orthorhombic NaLi2BN2 [Pnnm]
functional: r²SCAN
net magnetization: 0.0 Bohr magnetons per atom

orthorhombic NaTlHg2F6 [Pmc21]
functional: r²SCAN+rVV10
net magnetization: 0.0 Bohr magnetons per atom

Be11SiB2C4 [P-4m2]
functional: r²SCAN
net magnetization: 0.0 Bohr magnetons per atom

orthorhombic ZrOsP [Pnma]
functional: GGA-PBE
net magnetization: 0.0 Bohr magnetons per atom

tetragonal Tl4CuTe3 [I4/mcm]
functional: r²SCAN+rVV10
net magnetization: 0.0 Bohr magnetons per atom

orthorhombic MnTh2N3 [Immm]
functional: r²SCAN
net magnetization: 0.0 Bohr magnetons per atom

orthorhombic divanadium pentoxide [Ima2]
functional: r²SCAN+rVV10
net magnetization: 0.0 Bohr magnetons per atom

Cs3Pd6Se8 [Amm2]
functional: GGA-PBEsol
net magnetization: 0.0 Bohr magnetons per atom